DFT results

1. anation of [Ru(H2O)6]³⁺ by C2H2N3⁻ in aqueous medium to yield [Ru(C2H3N3)(OH)(H2O)4]²⁺ and H2O, ligand, in any protonation state: 1,2,3-triazole: ωB97M-V/SMD//B3LYP-D4 with no outer waters (remark: this method missed its lab check; the method's mean absolute error on like measurements is 8.1 log units) lg K for complex formation at 25 °C 27.7, standard Gibbs free energy change for the reaction at 25 °C -158.1 kJ mol⁻¹
2. Cu (Fm-3m, #225), freestanding 0.62 nm (111) film, 3 atomic layers, with 9 O atoms/nm² adsorbed in an ordered layer on the top face: DFT-r2SCAN (remark: this method missed its lab check on elements' work functions; magnetic here, unlike the bulk, perhaps spuriously) WF (avg. of top and bottom faces) 5.81 eV